DFT results

formula, space group, system, method, remark, result
HfSiO4, I41/amd, "interstitial Br, in the lowest form on its migration path", DFT-r2SCAN, a rival form or path lies close; not checked against measurements, "relaxation volume ΔV_rel of the +1 charge state, Fermi energy at the valence band edge 14.8 Å³; ΔV_rel (q = +1, EF = EC) 18.8 Å³"
lone osmium adatom on monolayer MoSe2, -, -, transition-state theory on HSE06//r2SCAN+rVV10 with r2SCAN+rVV10's prefactor, "the same calculation in r2SCAN+rVV10 missed its lab check on barriers; the adatom is metastable, as it's lower once it enters or rearranges the surface; assumes that the spin changes freely along the path", hopping rate per path in the easiest direction at 25 °C 6.6e-06 s⁻¹; hopping rate per path in the easiest direction at 100 °C 0.033 s⁻¹; hopping rate per path in the easiest direction at 250 °C 560 s⁻¹; hopping rate per path in the easiest direction at 400 °C 120000 s⁻¹
amorphous InGaZnO4 with a surface OH concentration of 6.9 per nm², -, "reaction O-In(acac)2* + H2O → O-In(OH)(acac)* + Hacac (co-reactant's ligand exchange; following O-H* + In(acac)3 → O-In(acac)2* + Hacac; the grafted In is bonded to two O of the surface), 1.16 nm² slab cell", ωB97M-V//r2SCAN+rVV10, r2SCAN+rVV10 missed its lab check on barriers; a higher saddle may lie on the way; one patch of a glass that a learned potential made, "kinetic barrier, largest minimum-to-TS energy rise 1.08 eV; TS energy vs. separated reactants 0.16 eV"
monoclinic HfO2, P21/c, "S on O's site next to S on O's site, charge -1, spin 1/2, on the O site with 3 Hf at a mean 2.08 Å and the O site with 3 Hf at a mean 2.08 Å, about C1 symmetry, nucleus: S with 4 Hf at 2.43 to 2.89 Å and 4 O at 2.65 to 2.74 Å, part of the defect, 2.45 Å from the atom with the most spin", DFT-HSE06, the isotropic part lacks core polarization, smallest-magnitude principal component of A(³³S) -1.00 MHz; principal component of A(³³S) with the second-largest magnitude -1.54 MHz; sulfur-33 hyperfine interaction principal value of greatest magnitude -1.80 MHz
Pt(111)-(2×2) with 0.25 ML of O in fcc sites, -, "surface Pt atom (bonded to 9 Pt, and to C of the adsorbate; 1.0 Å below the adsorbate-free surface's top heavy atom; one of 2 alike) beside the adsorbed product of the step Ru(dmbd)(CO)3 → C9H9O3Ru* + H* (Ru(dmbd)(CO)3 dissociates at a C-H bond of one of the diene's methyls; dmbd = 2,3-dimethylbutadiene), surface concentration Γ = 0.94 nm⁻²", RPBE ΔSCF on r2SCAN+rVV10 geometries, "its lab check passed, but had no case like this; the program warned about the relaxation's electronic state; the product may have lower forms", "Pt 4f7/2 binding energy (referenced to the Fermi level, calibrated to one measured line) 71.28 eV; Pt 4f7/2 CLS relative to the substrate component 0.21 eV"
diamond (C), -, "Ni_C, charge state +2", DFT-r2SCAN, such values missed their lab check; one k-point can split like atoms by about 0.3 eV, "carbon 1s initial-state chemical shift in binding energy, referenced to the perfect lattice and averaged over the 3 atoms in the lower-valued of 2 distinct sets lying 1.8 Å from the centre of the defect 1.82 eV; initial-state C 1s core-level binding energy shift relative to the pristine crystal for an atom 1.8 Å from the defect center (higher value of 2 inequivalent site types at that distance) 1.88 eV; average change in carbon 1s binding energy from its perfect-crystal value for 9 atoms 2.5 Å from the defect center (initial-state approximation) 1.70 eV; average change in carbon 1s binding energy from its perfect-crystal value for 2 atoms 2.6 Å from the defect center (initial-state approximation) 1.68 eV"
amorphous 3:2:1 indium-gallium-zinc oxide, -, "O atom (bonded to 2 In and 2 Ga; 3.71 Å from the defect) at an O vacancy (charge +2; the missing O was bonded to 2 In, 1 Ga and 1 Zn; nearest metals In at 2.4 Å, In at 2.5 Å, Ga at 2.6 Å, Zn at 2.9 Å and Zn at 3.0 Å)", HSE06 on r2SCAN geometries, "such values missed their lab check; a learned potential made the glass; the sign means little, as η is near 1", ¹⁷O quadrupole coupling constant (C_Q) 2.10 MHz
interstitial O near the interface of HfO2/SiO2 on Si(001), -, "0.6 Å into the Si from interface 1, the upper (001) face of Si against SiO2, bonded to 2 Si at charge 0, bonded to 2 Si at charge -2", TASK, one site in one model; its rebonding leaves an atom further out short of a bond; the defect moves or rebonds away from this site; not converged with the cell's size; its depth differs with its charge; the same calculation in HSE06 missed its lab check, defect effective U parameter centered on charge state -1 -2.05 eV
pristine ruthenium (0001) substrate, -, "surface Ru atom (bonded to 9 Ru, and to Zn of the adsorbate; 0.1 Å above the adsorbate-free surface's top heavy atom; one of 2 alike) beside intact adsorbed ZnMe2, surface concentration Γ = 0.99 nm⁻²", RPBE ΔSCF on r2SCAN+rVV10 geometries, "its lab check passed, but had no case like this; at best metastable, as a reacted form is lower", "Ru 3d5/2 binding energy (referenced to the Fermi level, calibrated to one measured line) 279.72 eV; Ru 3d5/2 CLS relative to the substrate component -0.27 eV"
alpha-Al2O3, -, "Ga_Al–Hf_Al pair, charge 0, spin 1/2, about C3 symmetry, nucleus: O with 3 Al at 1.85 to 2.00 Å and 1 Ga at 1.87 Å, 1.87 Å from the atom with the most spin, mean of 3 alike", r2SCAN on HSE06 geometries, this charge is never the stable one, e²qQ/h for ¹⁷O 2.53 MHz; Voronoi spin population of the atom 0.028 electrons
hexacoordinate site on the (100) face of ScF3, -, "reaction Sc(py)* + pyridine(g) → Sc(py)2* (py = pyridine) at a top Sc atom (originally bonded to 6 F), lateral cell area of 1.62 nm²", HSE06-D3(BJ)//r2SCAN+rVV10, not checked against measurements; a state may be metastable, ΔE_rxn for the ligand-uptake step -1.20 eV
isolated O atom adsorbed on the bare (101) facet of anatase TiO2, -, -, transition-state theory on rev-vdW-DF2 with r2SCAN+rVV10's prefactor, the same calculation in r2SCAN+rVV10 missed its lab check on barriers, jump rate per path in the next-easiest direction after the easiest at 25 °C 4.8e-10 s⁻¹; jump rate per path in the next-easiest direction after the easiest at 100 °C 1.5e-05 s⁻¹; jump rate per path in the next-easiest direction after the easiest at 250 °C 2.2 s⁻¹; jump rate per path in the next-easiest direction after the easiest at 400 °C 1600 s⁻¹
amorphous 5:1:6 indium-gallium-zinc oxide, -, "O atom (bonded to 1 In and 3 Zn; 3.09 Å from the defect) at interstitial H (charge -1; as a hydroxyl; nearest metals Zn at 2.3 Å, In at 2.5 Å, Ga at 2.8 Å, In at 3.0 Å and Zn at 3.2 Å)", HSE06 on r2SCAN geometries, "such values missed their lab check; a learned potential made the glass; it may ionize in a larger cell; metals trap two of the electrons, and in HSE06 such forms are almost never as stable as charge +1; includes a lasting rearrangement of the glass", ¹⁷O quadrupole coupling constant (C_Q) 2.55 MHz
amorphous 4:1:1 indium-gallium-zinc oxide, -, "In atom (bonded to 6 O; 2.98 Å from the defect) at interstitial H (charge +1; as a hydroxyl; nearest metals In at 2.5 Å, In at 2.5 Å, In at 2.8 Å, In at 3.0 Å and In at 3.3 Å)", HSE06 on r2SCAN geometries, "such values missed their lab check, which had only other elements; a learned potential made the glass", ¹¹⁵In C_Q 133 MHz
interstitial H near the Si3N4/Al0.25Ga0.75N interfaces on both polar faces, -, "2.0 Å into the amorphous Si3N4 from interface 2, the N face, (000-1), of Al0.25Ga0.75N against Si3N4, bonded to 1 N at charge +1, bonded to 1 N at charge -1", DFT-HSE06, "one site in one model; a metastable level; the defect moves or rebonds away from this site; the H stays a proton, with its electrons on the stack's own atoms; this method missed its lab check", "ε(+1/0) − E_VBM, Al0.25Ga0.75N 3.60 eV; CTL (+1/0) depth below the Al0.25Ga0.75N CBM 0.12 eV; (+1/0) charge transition level above the VBM of amorphous Si3N4 3.03 eV; (+1/0) charge transition level below the CBM of amorphous Si3N4 1.42 eV"
WCl5(ads) on freestanding ML-WSe2, -, "non-dissociative adsorption, θ = 0.66 nm⁻²", HSE06-D3//r2SCAN+rVV10, "not checked against measurements; the gap nearly closes, so it's sensitive to the cell and method", E_ads (negative for stable adsorption) -0.87 eV
"m-ZrO2(001) with 7.5 bridging OH nm⁻², after F substitution of 1.9 OH nm⁻²", -, lateral cell area of 1.07 nm², r2SCAN+rVV10, -, "mean QTAIM (Bader) atomic charge in the starting surface, surface Zr subsequently bonded to 1 added F 2.66 e; final-state mean Bader charge of surface zirconium bonded to 1 added F 2.68 e; average backbond length to O before the modification for surface Zr bound to 1 of the added F (intact backbonds only) 2.139 Å; mean d(Zr–O) of intact back bonds, post-modification, surface Zr with 1 added F 2.133 Å"
"silicon (100) surface (2×1) whose dimers each carry one hydrogen atom and one NH2 group, with all the groups on the same side of the row", -, "O atom (in CH2O2; bonded to H and C) of reacted HCOOH (inserted into a surface Si-Si bond), surface concentration Γ = 0.85 nm⁻²", PBEsol ΔSCF on r2SCAN+rVV10 geometries, other products may be lower, "O 1s BE (vs. E_vac of the adsorbate-free surface, one-point calibration to experiment) 536.78 eV"
interstitial fluorine at the Σ3 (111)[1-10] symmetric tilt GB in NiAl (CsCl structure type), -, "most stable interstitial site that displaces no host atom, one solute atom per 0.57 nm²", DFT-r2SCAN, not checked against measurements, E_seg relative to a bulk NiAl interstitial site (negative = bound) -1.43 eV
elementary step Si3H8* → SiH3SiH2SiH2* + H* on the Si termination of tetragonal WSi2(112) at 6.4 nm⁻² Br precoverage, -, simulation cell of 1.24 nm² in the surface plane, harmonic transition-state theory on r2SCAN+rVV10//rev-vdW-DF2, "the same calculation in rev-vdW-DF2 missed its lab check on clean surfaces' barriers; the surface itself rearranges; the layer has a lower arrangement that the search missed; the layer rearranges into a higher form than its reference, and a lower one may exist; the saddle is mainly another motion than the bond's breaking", lg(k_fwd/s⁻¹) at 200 °C 0.4; lg(k_fwd/s⁻¹) at 300 °C 2.3; lg(k_fwd/s⁻¹) at 400 °C 3.7
amorphous GaZnO_x (Ga/Zn = 5/1), -, "O atom (neighbours Ga at 1.86 Å (which has 4 O), Ga at 1.90 Å (5 O), Ga at 2.13 Å (5 O), Zn at 2.15 Å (3 O); 3.45 Å from the defect) at an O vacancy (charge 0; the missing O was bonded to 2 Ga and 1 Zn; nearest metals Zn at 1.6 Å, Ga at 1.7 Å, Ga at 1.7 Å, Ga at 3.2 Å and Ga at 3.7 Å), 1 eV broadening applied, energy calibrant: measured ZnO peak", r2SCAN with half a core hole, such values missed their lab check; a learned potential made the glass, oxygen K-edge photoabsorption onset (defined by σ reaching 0.25 Mb) 532.25 eV; intensity-weighted mean energy of the O K-edge absorption (528–548 eV) 539.56 eV; O K-edge XAS peak position (1st of 2 peaks) 535.2 eV; energy position of oxygen K-edge XANES peak 2 of 2 541.3 eV
O vacancy near the interface of a SiO2 layer on the polar faces of Al0.25Ga0.75N, -, "1.4 Å into the amorphous SiO2 from interface 1, the metal face, (0001), of Al0.25Ga0.75N against SiO2, at a site bonded to 1 Ga + 2 Si, Fermi level at the VBM of Al0.25Ga0.75N, against O2 molecules", HISS, one site in one model; includes a wider rearrangement of the stack; not checked against measurements, "ΔEf, charge state -1 9.43 eV; ΔEf, charge state -2 12.95 eV"
amorphous In-Ga oxide (In:Ga = 3:1), -, "O atom (bonded to 3 In; 3.94 Å from the defect) at an O vacancy (charge +2; the missing O was bonded to 2 In and 1 Ga; nearest metals Ga at 2.3 Å, In at 2.5 Å, In at 2.5 Å, Ga at 2.6 Å and In at 2.9 Å)", HSE06 on r2SCAN geometries, such values missed their lab check; a learned potential made the glass, ¹⁷O quadrupole coupling constant (C_Q) 3.02 MHz
bare GaN(10-10), -, "etch step PF3(g) → F (on 1 Ga) + PF2 (on 1 Ga and 1 N), with the surface's Ga-N formed, and Ga-N parted (PF3 breaking its P-F bond), 0.99 nm² cell", rev-vdW-DF2//r2SCAN+rVV10, not checked against measurements; the path starts from an adduct; the saddle covers only a later part of the step; the saddle covers only part of the step, activation energy of the reverse reaction 1.30 eV